DFT results

Within HISS, an O vacancy in amorphous In-Ga-Zn oxide (In:Ga:Zn = 2:1:2) (Fermi level at the conduction band minimum, against ½O2) (remark: a learned potential made the glass; not checked against measurements) is found to have a σ_Ef at the most stable site, over samples, q = +2 of 0.19 eV.